Calculated properties

At the vdW-DF3-opt1 level, InAuTi$_4$N$_2$ (P-6m2, No. 187) shows an electronic DOS in a window of about ±0.4 eV centered on the Fermi energy of 0.561 states/eV per atom.
At the HSE06 level, SnIrBaGe (P4/nmm, No. 129) shows an electronic DOS in a window of about ±0.4 eV centered on the Fermi energy of 0.325 states/eV per atom.
According to r2SCAN, substitutional Ru on the Ni site (RuNi) in Al$_3$NiCoIr (P3m1, No. 156) (site fraction 1/6) has an electronic DOS in a window of about ±0.4 eV centered on the Fermi energy of 0.273 states/eV per atom, a degree of spin polarisation around E$_F$ of 30.91 % and a maximum site-projected spin moment of 1.144 Bohr magnetons.
At the HSE06 level, substitutional Al on the Ga site (AlGa) in hexagonal Ga$_3$Pu (site fraction 1/18) (remark: not the ground state) shows an electronic DOS in a window of about ±0.4 eV centered on the Fermi energy of 0.296 states/eV per atom, a degree of spin polarisation around E$_F$ of 1.45 %, a net spin magnetic moment per cell of 30.03 Bohr magnetons and a maximum site-projected spin moment of 4.753 Bohr magnetons.
At the optB88-vdW level, Ta$_4$HfSi$_3$ (I4/mcm, No. 140) shows an electronic DOS in a window of about ±0.4 eV centered on the Fermi energy of 0.582 states/eV per atom.
At the HSE06 level, a neutral Mg vacancy defect (VMg) in Sn$_2$Sc$_2$Mg (P4/mbm, No. 127) (periodic cell with 30 atoms) shows an electronic DOS in a window of about ±0.4 eV centered on the Fermi energy of 0.439 states/eV per atom.
At the HSE12s level, SrBaSi$_3$ (Amm2, No. 38) shows an electronic DOS in a window of about ±0.4 eV centered on the Fermi energy of 0.404 states/eV per atom.
According to r2SCAN, enargite-type Cu$_3$SbS$_4$ (remark: doubtful: the average over energy may be far from the value at the Fermi level itself, and can even change the other way) has an electronic DOS in a window of about ±0.4 eV centered on the Fermi energy of 0.207 states/eV per atom.
At the v2-sregTM level, a neutral Ga interstitial in Pt2GaSi (P21/m) (32-atom cell) shows an electronic DOS in a window of about ±0.4 eV centered on the Fermi energy of 0.219 states/eV per atom.
At the optB88-vdW level, a neutral O interstitial in MgY3N (Pm-3m) (40-atom cell) shows an electronic DOS in a window of about ±0.4 eV centered on the Fermi energy of 0.821 states/eV per atom.
According to r2SCAN, substitutional Y on the Zr site (YZr) (site 1 of 2) in ordered Hf$_{0.5}$Zr$_{0.375}$Ti$_{0.125}$ (Pmn2$_1$, No. 31) (site fraction 1/12) has an electronic DOS in a window of about ±0.4 eV centered on the Fermi energy of 0.941 states/eV per atom.
According to PBEsol, substitutional In on the Pd site (InPd) in PdSrP (P2$_1$3, No. 198) (site fraction 1/8) has an electronic DOS in a window of about ±0.4 eV centered on the Fermi energy of 0.390 states/eV per atom.
At the HSE06 level, a neutral Co vacancy defect (VCo) (site 2 of 5) in Ag$_2$NiCo$_5$ (Cm, No. 8) (periodic cell with 24 atoms) shows an electronic DOS in a window of about ±0.4 eV centered on the Fermi energy of 0.278 states/eV per atom, a degree of spin polarisation around E$_F$ of -23.87 %, a net spin magnetic moment per cell of 30.62 Bohr magnetons and a maximum site-projected spin moment of 2.215 Bohr magnetons.
According to optPBE-vdW, a neutral Pd antisite on the Ca site (PdCa) in PdRhCa$_2$N (P4/mmm, No. 123) (periodic cell with 40 atoms) has an electronic DOS in a window of about ±0.4 eV centered on the Fermi energy of 0.445 states/eV per atom.
According to LDA, Y$_6$CaSe$_8$ (Fm-3m, No. 225) (remark: doubtful) has an electronic DOS in a window of about ±0.4 eV centered on the Fermi energy of 0.415 states/eV per atom.
At the HSE06 level, a neutral Mg vacancy (site 4 of 7) in Mg14NiSn (Amm2) (32-atom cell) shows an electronic DOS in a window of about ±0.4 eV centered on the Fermi energy of 0.332 states/eV per atom.
According to r2SCAN, a neutral Ba vacancy defect (VBa) (site 1 of 2) in Ta$_2$Ba$_3$LiO$_9$ (P-3m1, No. 164) (periodic cell with 30 atoms) has an electronic DOS in a window of about ±0.4 eV centered on the Fermi energy of 0.776 states/eV per atom.
At the HSE06 level, substitutional Se on the As site (SeAs) (site 3 of 5) in ordered MoP$_{0.75}$As$_{1.25}$ (Cm, No. 8) (site fraction 1/15) shows an electronic DOS in a window of about ±0.4 eV centered on the Fermi energy of 0.202 states/eV per atom.
At the r2SCAN level, In$_2$Ni$_9$Sb (P4/mmm, No. 123) shows an electronic DOS in a window of about ±0.4 eV centered on the Fermi energy of 0.703 states/eV per atom, a degree of spin polarisation around E$_F$ of -31.95 % and a maximum site-projected spin moment of 0.357 Bohr magnetons.
According to optB86b-vdW, Ni$_2$LiP$_2$ (I4/mmm, No. 139) has an electronic DOS in a window of about ±0.4 eV centered on the Fermi energy of 0.511 states/eV per atom.
At the HSE06 level, Pt3CuAl2 (P4/mmm) shows an electronic DOS in a window of about ±0.4 eV centered on the Fermi energy of 0.234 states/eV per atom.
According to MS-B86bl, substitutional Ca on the Fe site (CaFe) (next to 4 Fe and 4 Ga) in D03 GaFe$_3$ (site fraction 1/24) has an electronic DOS in a window of about ±0.4 eV centered on the Fermi energy of 0.765 states/eV per atom, a degree of spin polarisation around E$_F$ of -40.60 % and a maximum site-projected spin moment of 2.556 Bohr magnetons.
At the PBEsol level, PdPt$_2$Ca$_4$ (R-3m, No. 166) shows an electronic DOS in a window of about ±0.4 eV centered on the Fermi energy of 0.315 states/eV per atom, a Voigt–Reuss–Hill shear modulus of 25.95 GPa, a Hill-averaged Young's modulus of 67.79 GPa, an elastic stiffness c11 of 91.67 GPa, an elastic stiffness c12 of 44.20 GPa and an elastic stiffness c13 of 41.38 GPa.
According to r2SCAN, Al substituting for Ge (4-fold site) in La2Zn4SnGe3 (C222) (1 in 9) has an electronic DOS in a window of about ±0.4 eV centered on the Fermi energy of 0.384 states/eV per atom.